When the reaction CoCp2(g) + CH3CH(CH3)OH(g) → Co(s) + 2 CpH(g) + CH3C(CH3)O(g) is calculated with rev-vdW-DF2 (remark: this method missed its lab check, putting depositions too far uphill), the electronic energy change of the reaction, ΔE is 0.36 eV, the Gibbs free energy change at 200 °C for gaseous reactants and products each at 1 bar is -0.57 eV, the Gibbs free energy change at 300 °C for gaseous reactants and products each at 1 bar is -0.74 eV and the Gibbs free energy change at 400 °C for gaseous reactants and products each at 1 bar is -0.91 eV.
We ran r2SCAN+rVV10//rev-vdW-DF2 on the reaction H2O* → OH* + H* on Mo(110) precovered with 2.9 (CH3)3CN per nm² (1.75 nm² cell) (remark: the same calculation in rev-vdW-DF2 missed its lab check on clean surfaces' barriers; any barrier to entering the layer is left out) and found that its transition-state level on the energy profile, with the gas-phase reactant as zero is -0.26 eV.
When N₂H₄ adsorbed on the MeCp-precovered Ru(0001) surface (1.9 MeCp/nm²) (slab area 1.59 × 10⁻¹⁴ cm² per cell) is calculated with rev-vdW-DF2 (remark: this method missed its lab check on clean surfaces; the clean surface's cell may differ in width), the ΔE_ads relative to the clean surface (positive = weaker adsorption) is 0.61 eV.
When the reaction Al* + 3 F* + Sn(acac)2(g) → Al vacancy + AlF2(acac)(g) + SnF(acac)(g) at a top Al atom (originally bonded to 6 F) on α-AlF₃(011̄2) at the hexacoordinated surface site (periodic surface cell, 1.92 nm² in area) is calculated with HSE06-D3(BJ)//r2SCAN+rVV10 (remark: r2SCAN+rVV10 missed its lab check on which materials etch), the overall reaction energy per atom removed is 3.88 eV.
When the aqueous cleavage of the Si-Si bond of Si(OH)3-SiH2PH2 (a cluster model of phosphorus-doped silicon) by water (3 further explicit waters, in pure water, an alternative to the lowest path found, associative path) is calculated with PBE0-D3(BJ)/SMD//B3LYP-D4 (remark: this method missed its lab check), the effective activation Gibbs energy at 25 °C (maximum rise above the lowest preceding minimum, reactants included) is 96.2 kJ/mol.
We ran HSE06 on r2SCAN geometries on an O atom (bonded to 2 In and 2 Zn; 3.29 Å from the defect) at an O vacancy (charge 0; the missing O was bonded to 1 In and 3 Zn; nearest metals In at 2.1 Å, Zn at 2.2 Å, Zn at 2.5 Å, Zn at 2.7 Å and Zn at 3.1 Å) in a-In-Zn-O (cation ratio In:Zn = 1:5) (remark: such values missed their lab check; a learned potential made the glass; it may ionize in a larger cell) and found that its C_Q (e²qQ/h) of ¹⁷O is 3.56 MHz.
We ran transition-state theory with Eckart tunneling on PBE0-D3(BJ)//ωB97X-D3(BJ) on the gas-phase OA reaction Rh(hfac)(CO)₂ + CH₃CH₂I ⟶ Rh(C₂H₅)(hfac)I(CO)₂ (hfac: hexafluoroacetylacetonate) (remark: the same calculation in ωB97M-V missed its lab check on rates; may be far slower at low pressure; backside and radical paths weren't searched) and found that its log10 of the high-pressure-limit rate constant (cm³ molecule⁻¹ s⁻¹) at 100 °C is -33.3, its log10 of the high-pressure-limit rate constant (cm³ molecule⁻¹ s⁻¹) at 200 °C is -29.5, its log10 of the high-pressure-limit rate constant (cm³ molecule⁻¹ s⁻¹) at 300 °C is -27.0 and its log10 of the high-pressure-limit rate constant (cm³ molecule⁻¹ s⁻¹) at 400 °C is -25.2.
We ran DFT-r2SCAN on an added germanium atom in amorphous SiOₓ at x = 1.5 (charge state 0, averaged over cells) (remark: the glass is a bond-switching model; an electronic state is unsure) and found that its total magnetization at the diffusion saddle point is 0.0 μ_B, its nearest-neighbor distance of Ge at the transition state of migration is 2.27 angstrom and its strain energy of the glass at the transition state of migration is 4.26 eV.